At the r2SCAN level, Mg5S2Te3 (I-4m2) (+1.8% shear strain between [110] and [001]) shows a strain energy of 0.619 meV atom⁻¹ and a shear stress σs of 0.383 GPa. According to GFN1-xTB (tight binding), NiCo2RuSi8 (P4/mmm) (biaxially strained by +1% in the (001) plane) (remark: doubtful: it relaxed to a cell whose proportions differ from the given one's by over 8%) has a strain energy of 0.344 meV atom⁻¹ and a mean biaxial stress (tension positive) of 0.406 GPa. At the PET-OMat-S (machine-learned potential) level, SnAu2Sb (R-3m) (biaxially strained by +0.75% in the (11-20) plane) shows a strain energy of 0.515 meV atom⁻¹ and a mean biaxial stress (tension positive) of 0.430 GPa. At the LDA level, delafossite YCuO2 (R-3m) (+1% uniaxial strain along [11-20]) shows a strain energy of 0.739 meV atom⁻¹ and an axial stress under uniaxial loading (tensile positive) of 1.512 GPa. At the r2SCAN level, rock-salt SrO (Fm-3m) (+1.2% biaxial strain in the (110) plane) shows a strain energy of 2.742 meV atom⁻¹ and a mean biaxial stress (tension positive) of 2.236 GPa. At the LDA level, post-perovskite MgSiO3 (+1.12% shear deformation between [010] and [100]) shows a strain energy of 0.285 meV atom⁻¹ and a shear stress σs of 1.006 GPa. At the SevenNet-l3i5 (machine-learned potential) level, RhMnHf2 (P4/mmm) (+0.8% [110] uniaxial strain) shows a strain energy of 0.166 meV atom⁻¹ and an axial stress under uniaxial loading (tensile positive) of 0.401 GPa. According to rev-vdW-DF2, GaAlSeS (P3m1) (-1% biaxial strain in the (0001) plane) has a strain energy of 1.892 meV atom⁻¹ and a mean biaxial stress (tension positive) of -1.213 GPa. At the PET-OMat-S (machine-learned potential) level, Si (C2/m) (+2% [100] uniaxial strain) shows a strain energy of 3.126 meV atom⁻¹ and an axial stress under uniaxial loading (tensile positive) of 2.372 GPa. According to r2SCAN, ZnSr2O3 (Pnma) ((100) in-plane biaxial strain of +2%, no out-of-plane cell relaxation) (remark: doubtful: two programs disagree under PBEsol) has a strain energy of 7.380 meV atom⁻¹. At the SevenNet-l3i5 (machine-learned potential) level, R-Nb2O5 (+3.6% shear deformation between [010] and [001]) shows a strain energy of 2.565 meV atom⁻¹ and a shear stress σs of 1.554 GPa. At the r2SCAN level, BAl2N3 (Cc) (biaxially strained by +2% in the (100) plane) shows a strain energy of 12.46 meV atom⁻¹ and a mean biaxial stress (tension positive) of 10.90 GPa. According to r2SCAN, Y2S2Se (Immm) (+4.5% shear deformation between [010] and [100]) has a strain energy of 5.043 meV atom⁻¹ and a shear stress σs of 1.300 GPa. At the r2SCAN level, InGaAsP (P-4m2) (+0.75% uniaxial strain along [001]) shows a strain energy of 0.318 meV atom⁻¹ and an axial stress under uniaxial loading (tensile positive) of 0.566 GPa. According to vdW-DF-cx, ordered Ge0.5Si0.5O2 (Cmmm) (+4.5% shear deformation between [001] and [100]) has a strain energy of 11.48 meV atom⁻¹ and a shear stress σs of 9.149 GPa. At the PET-MAD-S 1.6+D3(BJ) (machine-learned potential) level, wurtzite BeO (P63mc) (+1.5% biaxial strain in the (11-20) plane, other dimensions held) shows a strain energy of 5.067 meV atom⁻¹ and a mean biaxial stress (tension positive) of 7.825 GPa. According to WC, SiC (P4_2/mnm) (biaxially strained by -1.6% in the (001) plane) has a strain energy of 8.833 meV atom⁻¹ and a mean biaxial stress (tension positive) of -7.598 GPa. According to r2SCAN, Cs2PbBr4 (C2/m) (+2% biaxial strain in the (010) plane, other dimensions held) has a strain energy of 3.471 meV atom⁻¹ and a mean biaxial stress (tension positive) of 0.648 GPa. According to r2SCAN+D3(BJ), Sn3S2Se4 (P3m1) (under uniaxial strain of +1% in the [0001] direction, other dimensions fixed) has a strain energy of 0.207 meV atom⁻¹ and an axial stress under uniaxial loading (tensile positive) of 0.270 GPa. At the r2SCAN+D3(BJ) level, β-GaS (P6_3/mmc) (+3.38% shear deformation between [1-100] and [11-20]) shows a strain energy of 3.486 meV atom⁻¹ and a shear stress σs of 1.538 GPa. According to PBEsol, ZnPb3STe2Se (Pm) (-2.4% [001] uniaxial strain) has a strain energy of 1.550 meV atom⁻¹ and an axial stress under uniaxial loading (tensile positive) of -0.694 GPa. According to PET-MAD-S 1.6 (machine-learned potential), B2 FeSi (biaxially strained by -2% in the (111) plane) has a strain energy of 13.74 meV atom⁻¹ and a mean biaxial stress (tension positive) of -11.34 GPa. According to r2SCAN, Sc4Ba3O9 (R-3) (biaxially strained by +3% in the (11-20) plane) (remark: doubtful: two programs disagree under PBEsol) has a strain energy of 21.35 meV atom⁻¹. At the PET-OMat-S (machine-learned potential) level, delafossite CoPdO2 (R-3m) (under uniaxial strain of +1.5% in the [0001] direction, other dimensions fixed) shows a strain energy of 3.667 meV atom⁻¹ and an axial stress under uniaxial loading (tensile positive) of 7.396 GPa. According to HSE06, ordered TlAuSe1.5S0.5 (Amm2) (+1.2% [010] uniaxial strain) has a strain energy of 0.308 meV atom⁻¹ and an axial stress under uniaxial loading (tensile positive) of 0.298 GPa. According to PBEsol, Al2GeS (I-42d) (-0.5% biaxial strain in the (110) plane) has a strain energy of 0.467 meV atom⁻¹ and a mean biaxial stress (tension positive) of -0.689 GPa. According to r2SCAN, KHS (P2_1/m) (biaxially strained by -1.2% in the (001) plane) has a strain energy of 0.914 meV atom⁻¹ and a mean biaxial stress (tension positive) of -0.542 GPa. According to SevenNet-l3i5+D3(BJ) (machine-learned potential), Mg3Sr2O5 (Immm) (under uniaxial strain of +1.6% in the [001] direction, other dimensions fixed) has a strain energy of 2.241 meV atom⁻¹ and an axial stress under uniaxial loading (tensile positive) of 3.376 GPa. At the rVV10 level, MgLi2Br4 (Cmmm) (+2.25% shear deformation between [100] and [001]) shows a strain energy of 0.398 meV atom⁻¹ and a shear stress σs of 0.241 GPa. At the vdW-DF3-opt1 level, antifluorite Mg2C (biaxially strained by +3% in the (001) plane) shows a strain energy of 18.00 meV atom⁻¹ and a mean biaxial stress (tension positive) of 7.530 GPa. According to rev-vdW-DF2, WCaBa2O6 (C2/m) (under uniaxial strain of +2% in the [001] direction, other dimensions fixed) has a strain energy of 3.796 meV atom⁻¹ and an axial stress under uniaxial loading (tensile positive) of 3.916 GPa. According to MACE-MPA-0 (machine-learned potential), Au2Ti (I4/mmm) (+1.6% [100] uniaxial strain) has a strain energy of 1.109 meV atom⁻¹ and an axial stress under uniaxial loading (tensile positive) of 1.199 GPa.